Calculated properties

Crystal & Symmetry & Theory & Bulk modulus B [GPa] \\
\hline
AlB2N3 & Imm2 & r²SCAN & 308 \\